Calculated properties

compound; space group; system; theory; remark; result; expt.
monoclinic IGZO (InGaZnO₄); P2/m, monoclinic; interstitial N, Ga and Zn ordered in rows, charge +1, spin 1, about Cs symmetry, nucleus: O with 1 Ga at 1.93 Å and 3 In at 2.19 to 2.23 Å, 2.66 Å from the atom with the most spin; DD-PBE0 on HSE06 geometries; this charge is never the stable one; "¹⁷O Fermi contact term -5.90 MHz; b(¹⁷O) in A∥ = a + 2b 1.67 MHz; e²qQ/h for ¹⁷O 1.07 MHz; net spin within the atom's Voronoi cell 0.035 electrons"; -
water-induced Ge–O bond scission in aqueous Ge(OH)₂F-OGe(OH)₃ (a molecular model of GeO₂); -; in neat water with 3 additional explicit waters, associative route; ωB97M-V/C-PCM//B3LYP-D4; "this method missed its lab check; the change with temperature is unreliable"; "base-10 logarithm of the per-bond Eyring rate (s⁻¹) in neat water at 80 °C 8.6; base-10 logarithm of the per-bond Eyring rate (s⁻¹) in neat water at 160 °C 7.5"; -
gas-phase dissociative electron attachment e⁻ + SiH3(tBu) → SiH3 + tBu⁻; -; -; ωB97M-V//ωB97X-D3(BJ); not checked against measurements; 0 K thermochemical threshold energy 3.52 eV; -
cubic nickel monoaluminide (NiAl); Pm3̄m, cubic; Zr-on-Al substitution, rich limits from the elemental reference phases or the onset of spontaneous vacancy formation, neglecting secondary compound phases; RPBE on r2SCAN geometries; not checked against measurements; "heat of solution of bulk zirconium at the Ni-rich limit -0.31 eV; heat of solution of bulk zirconium at the Al-rich limit 0.73 eV"; -
the reaction AlH(EtCp)* → Al(EtCp)* + H* on Al/Co-terminated CoAl(110); -; -; r2SCAN+rVV10//rev-vdW-DF2; "the same calculation in rev-vdW-DF2 missed its lab check; the slab's lower magnetic state isn't used"; intrinsic activation energy of the surface step, from the adsorbed reactant 0.02 eV; -
gaseous (SiMe2OMe)2O⁻; -; doublet, in loosely held pieces, anion of: 1,3-dimethoxytetramethyldisiloxane; ωB97X-D3(BJ); the ion is at best metastable; "d_min(C–H) 1.095 Å; d_min(C–O) 1.423 Å; d_min(Si–O) 1.567 Å; d_min(Si–C) 1.872 Å"; -
Ge(111), with one H on each top Ge atom; -; "etch step (*Ge)2GeF2 + HF(g) → (*Ge)GeF3 + *GeH (HF breaking the Ge-Ge back bond; once the site has reacted with 1 HF), 1.25 nm² cell"; rev-vdW-DF2//r2SCAN+rVV10; r2SCAN+rVV10 missed its lab check on barriers; "activation energy from the adsorbed state 1.57 eV; saddle-point energy relative to the separated-reactant asymptote 1.18 eV; reverse barrier height 1.16 eV"; -
a-InGaO (In:Ga = 3:1); -; "O atom (bonded to 3 Ga; 3.66 Å from the defect) at interstitial H (charge +1; as a hydroxyl; nearest metals Ga at 2.4 Å, In at 2.5 Å, Ga at 2.5 Å, In at 2.6 Å and In at 3.3 Å)"; HSE06 on r2SCAN geometries; "such values missed their lab check; a learned potential made the glass"; C_Q(¹⁷O) 3.75 MHz; -
hexagonal tantalum disilicide (TaSi₂); P6₂22, hexagonal; Mnᵢ migration; optB86b-vdW on r2SCAN geometries; not checked against measurements; "energy barrier for migration parallel to [001] 2.28 eV; E_m (3D) 2.64 eV; formation energy of the highest transition state for Mn migration, referenced to bulk Mn 4.12 eV"; -
elementary step SiF₃N(CH₃)₂* → SiF₂N(CH₃)₂* + F* on the Ni-terminated (100) surface of δ-Ni₂Si (axes b < a < c); -; -; harmonic transition-state theory on r2SCAN+rVV10//rev-vdW-DF2; the same calculation in rev-vdW-DF2 missed its lab check on barriers; "200 °C forward rate constant, log10(k/s⁻¹) 1.2; 300 °C forward rate constant, log10(k/s⁻¹) 3.1; 400 °C forward rate constant, log10(k/s⁻¹) 4.4; log10 of the reverse rate coefficient in s⁻¹ per surface site at 300 °C, for unit coverages of the reacting species 2.2; reactive sticking coefficient at 300 °C (log10) -3.7"; -
otherwise H-covered Si(001) with a (2×1) reconstruction; -; reaction CH3* + H* → CH4(g) (recombinative desorption) at the two atoms of one dimer (Si-CH3 and Si-H), 2.36 nm² supercell; RPBE//r2SCAN+rVV10; not checked against measurements; "overall reaction energy, products separated 1.46 eV; reaction energy with products still adsorbed 1.54 eV; energy cost of desorbing the gaseous product from the surface -0.09 eV"; -
rhombohedral perovskite lanthanum aluminate; -; Cuᵢ migration, path: the lowest for long-range travel, charge +2; HSE06; "rough, as the host's stress is far from linear; the supercell may bias an open shell's anisotropy; depends on the cell's size; not checked against measurements"; "lowest principal value of the elastic dipole difference, saddle point minus orientation-averaged ground state (positive = expansive) -9.8 eV; ΔP_2 (ΔP_1 ≤ ΔP_2 ≤ ΔP_3), principal values of the saddle-point elastic dipole minus the orientation-averaged ground-state dipole, positive = expansive -6.2 eV; ΔP_max, largest principal elastic dipole of the transition state after subtracting the orientation-averaged ground-state dipole (positive for dilatation of the crystal) 31.8 eV"; -
gas-phase reaction Si(NMe2)3(OiPr) → Si(NMe2)3 + OiPr; -; -; PBE0-D3(BJ); -; "Si-O bond length to the leaving ligand in the reactant 1.646 Å; total Wiberg-Mayer bond index to the leaving ligand 0.74; compliance-based force constant of the bond that breaks 441 N/m; Σq_Bader over the atoms of the leaving ligand, reactant state -0.83 e; vertical bond dissociation energy, electronic energy only 509 kJ/mol"; -
cubic aluminum (Al); Fm3̄m, cubic; substitutional-interstitial Mg-O pair (Mg on the Al site), 108-site cell, d_pair = 3.34 Å, 2 host neighbors in common, CN(O–Al) = 4; RPBE on rescaled r2SCAN geometries; "not checked against measurements; takes r2SCAN's k-mesh correction, which is too large for this functional; may not be converged with the k-mesh"; E_b (positive if bound) -0.006 eV; -
gas-phase reaction Hf(CH2Ph)Cl3 → HfCl3 + CH2Ph; -; -; CCSD(T)//PBE0-D3(BJ); not checked against measurements; DH_298 (bond dissociation enthalpy) 284.9 kJ/mol; -
gas-phase dissociative ionization e⁻ + AlMe3(py) → AlMe3⁺ + pyridine + 2 e⁻; -; py: pyridine; ωB97M-V//ωB97X-D3(BJ); not checked against measurements; 0 K thermochemical threshold energy 9.98 eV; -
am-Al₂O₃ with 7.2 F per nm² of surface; -; ligand transfer F* + TiCl4 → Cl* + TiFCl3, which hands Cl to a top Al atom (originally bonded to 2 O and 2 F), 1.11 nm² supercell; ωB97M-V//r2SCAN+rVV10; "not checked against measurements; one patch of a glass that a learned potential made; the surface is metastable, as it has a lower form"; "adsorption energy E_ads prior to reaction, with negative values for exothermic adsorption -1.02 eV; net reaction energy including product desorption, relative to the separated reactants -0.03 eV; final-state energy before desorption, relative to the separated reactants -0.96 eV; desorption energy of the gaseous reaction product 0.93 eV"; -
tetragonal CaAg₂Ge₂; I4/mmm, tetragonal; (110) single crystal, in-plane transport perpendicular to [11̄0], fully diffuse surface scattering (p = 0); r2SCAN + a Boltzmann size-effect model; "not checked against measurements; its bulk resistivity comes from a calculation that missed its lab check"; "295 K resistivity of a square nanowire, 5 nm × 5 nm cross-section 30.3 uOhm cm; 295 K resistivity of a square nanowire, 10 nm × 10 nm cross-section 19.3 uOhm cm; 295 K resistivity of a square nanowire, 20 nm × 20 nm cross-section 13.7 uOhm cm"; -
substrate-free Hf₀.₅Zr₀.₅O₂ film with a thickness of 6 cation layers, cut parallel to the (001) plane of the polar Pca21 crystal; -; polar axis c, Hf and Zr in alternate planes, at +1.5% biaxial strain, bare, faces named by its polarization as cut; one-shot HSE06 on r2SCAN+rVV10 orbitals and geometries; not checked against measurements; parent-crystal energy at the film's strain, referenced to the bulk monoclinic P21/c phase at zero strain 88.9 meV per cation; -
AlEt3 adsorbed on bare Si0.5Ge0.5(100), with buckled dimers (p(2×2)); -; adsorbed as the whole molecule, 0.82 per square nanometre; RPBE-D3//r2SCAN+rVV10; "the same calculation in r2SCAN+rVV10 missed its lab check; one random arrangement of the alloy; counts from the monomer, though the vapour can be largely dimers; at best metastable, as a reacted form is lower in r2SCAN+rVV10"; adsorption energy, defined as E(adsorbate/surface) − E(surface) − E(free adsorbate) -1.04 eV; -
wurtzite AlN; P63mc; Pb on Al's site, charge -1, no free-carrier scattering, 1e20 defects/cm³; r2SCAN + T-matrix and Boltzmann transport; "this method missed its lab check on dopants that give free carriers; the defect's scattering is probably a little low"; "average inverse phonon lifetime due to defects at 2 THz 190 ns⁻¹; average inverse phonon lifetime due to defects at 3 THz 370 ns⁻¹; average inverse phonon lifetime due to defects at 4 THz 100 ns⁻¹; average inverse phonon lifetime due to defects at 6 THz 92 ns⁻¹; average inverse phonon lifetime due to defects at 8 THz 120 ns⁻¹; average inverse phonon lifetime due to defects at 12 THz 150 ns⁻¹"; -
monoclinic zirconia; -; Ru-on-Zr substitution; DD-RSH-CAM; "a charge may not be stable; the carriers may be the host's own; a further charge may be stable"; maximum stable charge state 4 e; -
dissociative electron ionisation of isolated Rh(SiH₃)(CO) (products: Rh(SiH₃), CO⁺, 2 e⁻); -; -; ωB97M-V//ωB97X-D3(BJ); not checked against measurements; 0 K thermochemical threshold energy 16.15 eV; -
step in which adsorbed CHCHCHCHCHO and adsorbed O react to give adsorbed CHCHCHCHCO and adsorbed OH on Rh(111); -; -; RPBE//rev-vdW-DF2; a lower path, on which other bonds change too, may exist; E_TS − E_IS, with the reactants adsorbed separately as the initial state 1.75 eV; -
amorphous In-Ga oxide (In:Ga = 2:1); -; In atom (bonded to 5 O at 2.08 to 2.21 Å), defect-free, quenched sample 1; r2SCAN with semicore states; "such values missed their lab check, which had only other elements; a learned potential made the glass"; ¹¹⁵In NMR quadrupolar coupling parameter C_Q 255 MHz; -
4H-silicon carbide; -; W-on-Si substitution, most favourable atomic arrangement for each defect charge; HSE06; not checked against measurements; "(0/1+) charge transition level above the VBM 1.68 eV; pressure dependence of the (+1/0) level above E_V, d(E_T − E_V)/dP 9 meV/GPa; pressure derivative of the (+1/0) level depth below the conduction-band minimum -6 meV/GPa"; SiC (4H, P63mc): defect level below the conduction band = 1.45 eV (for W, deep donor (+/0), approximate optical photoionization threshold, photo-induced absorption threshold)
wurtzite Al0.75Sc0.25N with In on 16.7% of the cation sites; -; stress-free, one quasi-random Al28Sc12In8N48 cell; GGA-PBEsol; the same calculation in r2SCAN+rVV10 missed its lab check; "optical dielectric constant normal to the c-axis 5.59; ε_∞,∥ 5.89"; -
asymmetric 48.2° grain boundary (5 -7 1)/(-1 -1 1) (Σ15) in L12 Al3Li; -; -; LAK + Landauer transport; "the same calculation in r2SCAN missed its lab check on pure metals' clean boundaries; a form of nearly equal energy has another resistance"; "Sharvin-corrected specific resistance 0.759 fΩ m²; mean electron reflectivity seen from the (5 7̄ 1) grain 41.5 %; mean electron reflectivity seen from the (1̄ 1̄ 1) grain 39.4 %; Landauer conductance per unit area 0.5331 ×10¹⁵ S/m²"; -
clean (001) surface of monoclinic HfO₂; -; ordered monolayer of the thiol C12H10S (R-SH → RS* + H*, R = biphenyl-4-yl, H* on a surface anion); r2SCAN+rVV10 on rev-vdW-DF2 geometries; "not checked against measurements; a small difference, which magnifies errors; at one density or more, includes a rearrangement of the surface"; reaction energy ΔE_r per molecule inserted into the monolayer (from 2.53 to 3.79 molecules/nm², negative if downhill) -2.0 eV; -
clean tungsten (110) surface; -; ordered monolayer of the phosphonic acid C12H24F3O3P (R-PO(OH)2 → RPO3H* + ½ H2, R = 12,12,12-trifluorododecyl), 4.04 × 10¹⁴ molecules/cm², 2 per cell; rev-vdW-DF2; this kind of calculation missed its lab check; SAM thickness (uncoated surface's top atom to molecules' top atom, H atoms excluded) 15.9 Å; -
the fcc Cu(111) / 7 atomic planes of Ta-terminated rock-salt TaN(111) / 3 atomic planes of bcc Ta(110) / fcc Cu(111) junction; -; listed from the bottom up, matched at 19:13:14:19 surface cells, strained by up to 3.9%, each crystal's close-packed rows turned from the last one's by 10° then 16° then 7°, the two leads aligned; r²SCAN; an idealized interface; "interfacial interlayer distance at the lower Cu/TaN interface 2.12 Å; shortest interfacial Cu-N distance, bottom Cu to TaN 3.32 Å; shortest interfacial Cu-Ta distance, bottom Cu to TaN 2.55 Å"; -
Mo(110) with one Mo atom 4.4 Å below the surface replaced by Mg; -; -; r2SCAN+rVV10 on rescaled rev-vdW-DF2 geometries; the same calculation in rev-vdW-DF2 missed its lab check on pure metals; ΔE_sub (Mg from Mg(s), Mo to Mo(s)) 0.81 eV; -